Simulation summary

According to DFT (r2SCAN), Pd₁₃Ge₂ (C2/m) has a width of the hyperbolic energy window of 0.00 eV, a chroma C* of 4, a perceptual lightness L* of 84, a CIELAB a* of 1, a b* color value (+ yellow, − blue) of 4 and a minimum ħω_p over polarizations of 3.47 eV.
At the DFT (r2SCAN) level, AlTe (P-6m2) shows a theoretical energy band gap of 1.42 eV.
At the rev-vdW-DF2 level, Pd₂Te₃ (R-3m) shows a net magnetization of 0.00 Bohr magnetons per atom.
At the HSEsol level, ZnGaPS (R3m) shows a high-frequency dielectric constant ε∞ of 6.98, a lowest optical phonon frequency ω_opt(Γ) of 78 cm-1 and a highest optical phonon frequency for q → 0 including the nonanalytic term of 415 cm-1.
At the r²SCAN+rVV10 with independent particles and HSE06's gap level, CdAl4As4Se (R3m) shows a variation of the optical absorption onset with polarisation of 0.11 eV, an independent-particle electronic dielectric constant of 7.75, a photovoltaic efficiency limit for an absorber thickness of 500 nm of 10.5 % and an α at λ = 589 nm of 0.00 per μm.
According to DFT (r2SCAN), Ti2Ag5 (I4/mmm) has a λep⟨(ħω)²⟩ in r²SCAN, including any correction for spin–orbit coupling of 65 meV² and a r2SCAN logarithmically averaged phonon energy ħω_log, with the spin-orbit coupling correction if any of 14.9 meV.
According to Boltzmann equation in r²SCAN, ordered CuIn₀.₅Ga₀.₅S₂ (I-42m) has an off-diagonal share of κ_lat at 300 K with the r2SCAN meta-GGA of 1.52 %, a ratio of largest to smallest principal lattice thermal conductivity at 300 K from the phonon Boltzmann equation at the r²SCAN level of 1.23, a 300 K lattice thermal conductivity (LTC) in the lowest-κ direction from r2SCAN Boltzmann transport calculations of 7.17 W/(m K), a mean relative phonon linewidth at 300 K (r2SCAN) of 2.2 % and a κl,avg (300 K, phonon BTE, r2SCAN) of 8.26 W/(m K).
According to DFT (r2SCAN), La₄Mg (I4/mmm) has a calculated density of 5.38 g/cm^3, a ΔE vs. competing phases of -14 meV atom⁻¹, a cohesive energy Ec of 3.55 eV/atom and a Fermi-level density of states of 0.90 per eV per atom.
At the r²SCAN+U level, CuGa5O8 (F-43m) shows a net magnetization of 0.00 Bohr magnetons per atom.
At the r²SCAN+rVV10 level, half-Heusler TiPtSn (F-43m) shows a κL along the highest-κ direction at 300 K (r2SCAN, BTE) of 19.88 W/(m K).
At the r²SCAN+rVV10, from the elastic constants level, wurtz-stannite Li₂CdSnS₄ shows a longitudinal elastic wave velocity of the polycrystalline aggregate of 4.27 km/s, a S-wave velocity VS of the polycrystalline aggregate of 2.15 km/s and a Debye temperature (TD) derived from the elastic tensor of 253 K.
At the r²SCAN+rVV10 level, LuAl₃C₃ (Pbca) shows a net magnetization of 0.00 Bohr magnetons per atom.
According to r²SCAN+rVV10, Ag₂PbTe₂S (Cmc2₁) has an E_f of -0.07 eV/atom.
At the r²SCAN with the gap of HSE06, with independent particles level, CaSnI4 (C2/m) shows an Im(ñ) of the film at 248 nm of 1.30 and a film RI at 248 nm of 2.66.
At the PBEsol, for the best-conducting or the mean polarisation level, Hf₃C₂N (Immm) (wavelength: 555, thickness: 200) (remark: above a zero of ε1 at 1.69 eV that is too damped to count) shows a ħω_p of the lowest plasmon (most conductive polarisation or polarisation average) of 21.15 eV.
At the DFT (r2SCAN) level, SrZr(BO₃)₂ (R-3) shows a theoretical lowest direct bandgap of 5.26 eV.
According to r²SCAN+rVV10, La4SbTe7 (P-4m2) has a net magnetization of 0.00 Bohr magnetons per atom.
According to DFT (r2SCAN), a Nb₃BeC(011) slab (Cmcm) has a surface energy of 2.73 J/m^2.
At the r²SCAN+rVV10 level, AgIn₃Sb₂Te₂ (P-4m2) shows a blueshift of the highest-frequency Raman-active mode under 1% linear compression of 6.29 cm-1.
According to hybrid DFT (HSE06), La₂PtO₄ (Cmce) has a theoretical lowest direct bandgap of 1.95 eV.
At the DFT (r2SCAN) level, RhB (P6₃/mmc) shows a net magnetization of 0.00 Bohr magnetons per atom.
At the DFT (r2SCAN) level, a Ca₈N₅(001) slab (C2/m) shows a work function φ of 3.06 eV.
At the DFT (r2SCAN) level, a Dy₂CO(101) slab (I4₁/amd) shows a work function φ of 2.10 eV.
At the DFT (r2SCAN) level, ZnTe (F-43m) shows a theoretical lowest direct bandgap of 1.77 eV. Experiment gives it a band gap of 2.26 eV (298 K).
At the DFT (r2SCAN) level, the (001) surface of MnOs (Pmma) shows a work function φ of 4.40 eV.
At the r²SCAN+U level, NaVO2 (R-3m) shows a bulk modulus of 127 GPa.
According to DFT (r2SCAN), CrWO₄ (Cmmm) has a bulk modulus of 245 GPa.
At the r²SCAN+rVV10 level, V₂Si₂O₇ (Fd-3m) (remark: the magnetic order is undecided) shows a net magnetization of 0.36 Bohr magnetons per atom.
According to r²SCAN+rVV10, Sr₂Pd (Pnma) has an intraband plasma frequency for a-axis polarisation of 2.10 eV, a b-axis plasma frequency of 1.95 eV, an ωp,c of 2.33 eV and a maximum plasma frequency over all directions of 2.33 eV.
At the the Boltzmann equation for a metal (r²SCAN, scaled by Ziman's formula, with PBEsol's spin-orbit correction) level, MnP-type WP shows a ρph(77 K) from Ziman's formula (r2SCAN, with any SOC correction) of 6.29 μΩ-cm.
According to DFT (r2SCAN), the (3-1-21) surface of Mo3S4 (R-3) has a surface energy of 0.55 J/m^2.
According to HSE06 with spin-orbit coupling, CuHg2BSe4 (I-4) has a minimum direct gap minus fundamental gap from HSE06 with spin-orbit coupling of 0.00 eV and a HSE06 band gap reduction due to spin-orbit coupling of 0.10 eV.